DFT results

Formula; Space group; System; Theory; on-site IFC of Sn (isotropic) [eV/Å²]
3C-SiC; F-43m; Sn on C's site, neutral; DFT (r2SCAN); 27.4